{"formula": "Na4HgP2", "sg": "R-3m", "case": "As_P center, 1 in every 8 substituted", "xc": "WC", "remark": "doubtful: it includes the strain energy of another functional's geometry", "substitution energy [eV]": -0.08}